DFT results

When RbVO5P in No. 19 (temperature: 300 K) is calculated with r²SCAN+U, the phonon thermal conductivity in the a direction inside one 100 nm grain is 1.1 W m⁻¹ K⁻¹, the lattice contribution to the thermal conductivity along b within one grain of size 100 nm is 1.1 W m⁻¹ K⁻¹ and the single-grain lattice thermal conductivity κl (c axis, 100 nm grain) is 1.1 W m⁻¹ K⁻¹.
We ran r2SCAN meta-GGA on AlAuCuMg3Y3 in No. 174 and found that its electric field gradient Vzz at Au is 22.4 ×10²¹ V/m² and its EFG asymmetry parameter η at the Au site is 0.00.
We ran r²SCAN+rVV10 with HSE06 band edges on a Mo0.5W0.5Te2/BiTeI heterobilayer (remark: unreliable, as it has next to no gap) and found that its Ec(Mo0.5W0.5Te2) - Ec(BiTeI) is 1.661 eV.
We ran r2SCAN meta-GGA on moganite-type AlPO4 in No. 13 (temperature: 600 K) and found that its median mean free path of heat-carrying phonons is 11 nm and its median lifetime of heat-carrying phonons is 3.8 ps.
When the Mössbauer signal from 193Ir nuclei in Ir3YB4 in No. 176 is calculated with r2SCAN meta-GGA, the quadrupole splitting (QS) at the Ir site is 2.43 mm/s, the electric field gradient Vzz at Ir is 15.3 ×10²¹ V/m² and the EFG asymmetry parameter η at the Ir site is 0.44.
We ran PBE0 on Al on Si's site next to C on O's site in α-quartz SiO2 in P3221 and found that its complex binding energy (positive if bound) for (Al_Si–C_O)^{1+} formed from Al_Si^{1-} + C_O^{2+} is 2.97 eV.
We ran r²SCAN + SOC on GaVO3 in Cmcm and found that its orbital contribution to the V magnetic moment with spins oriented along [0.09 1 0.05] is -0.029 μB and its orbital contribution to the V magnetic moment with spins oriented along [1 0 −0.14] is -0.026 μB.
When Hf2ON2 in No. 1 is calculated with r²SCAN with HSE06 band edges, the p-type Fermi-level pinning energy relative to the valence band maximum is 1.79 eV and the n-type pinning energy below the conduction band minimum is 1.20 eV.
When the Mössbauer signal from 197Au nuclei in Ga8ZnAu2 in No. 12 is calculated with r2SCAN meta-GGA, the quadrupole splitting (QS) at the Au site is 1.90 mm/s, the electric field gradient Vzz at Au is 15.7 ×10²¹ V/m² and the EFG asymmetry parameter η at the Au site is 0.96.
We ran r2SCAN meta-GGA on CoMnWO6 in P-31c and found that its Curie temperature is 144 K, its mean-field ordering temperature is 204 K, its ΘCW is -231 K and its magnon band width is 39 meV.
We ran r²SCAN with HSE06 band edges on Li on Mg's site in corundum-type Mg4Ta2O9 in P-3c1 (site 4d at 1/3 2/3 0.31, in the growth that favours it most) and found that its formation energy at the VBM for charge state +2 is 1.44 eV.
We ran r2SCAN meta-GGA on SnGaIn4 in No. 12 and found that its hull distance is 71 meV atom⁻¹.